First-principles data

compound, symmetry, case, theory, remark, A_iso(⁶⁹Ga) [MHz], ⁶⁹Ga anisotropic hyperfine parameter b (A∥ = a + 2b) [MHz]
wurtzite gallium nitride, No. 186, "oxygen interstitial (O(i)), charge -1, spin 1/2, about Cs symmetry, nucleus: Ga with 5 N at 1.97 to 2.27 Å, 2.27 Å from the atom with the most spin", r2SCAN on HSE06 geometries, this charge is never the stable one; the isotropic part lacks core polarization; in a test radical the isotropic part was over 25% off the all-electron value, -97.8, 6.21